DFT results

RPBE//r2SCAN+rVV10 predicts that the reaction Hf* + F* + CH3OH(g) → Hf(OCH3)* + HF(g) at the added Hf atom (originally bonded to 6 F) on HfF4(100) surface with one added formula unit of HfF4 (1.52 nm² cell) (remark: not checked against measurements) has a reaction energy of the ligand's uptake of 0.85 eV.

HSE06-D3(BJ)//r2SCAN+rVV10 gives the reaction Zn* + F* + iPrOH(g) → Zn(OiPr)* + HF(g) at a top Zn atom (originally bonded to 5 F) on ZnF2(110) surface (1.65 nm² cell) (remark: not checked against measurements) a reaction energy of the ligand's uptake of -0.25 eV.

ωB97M-V//r2SCAN+rVV10 predicts that the reaction Zr(CH3COO)3* + CH3COOH(g) → Zr(CH3COO)4* + H* (on O) at a top Zr atom (originally bonded to 6 O) on pristine monoclinic ZrO2(-111) (1.33 nm² cell) (remark: not checked against measurements; a state may be metastable) has a reaction energy of the ligand's uptake of -0.57 eV.

RPBE//r2SCAN+rVV10 gives the reaction Cu* + Cl* + H(Me2amd)(g) → Cu(Me2amd)* + HCl(g) (Me2amd = N,N'-dimethylacetamidinate) at a top Cu atom (originally bonded to 3 Cl) on CuCl(110) surface (1.60 nm² cell) (remark: not checked against measurements; the whole slab distorted, so it may not be the real surface) a reaction energy of the ligand's uptake of 0.87 eV.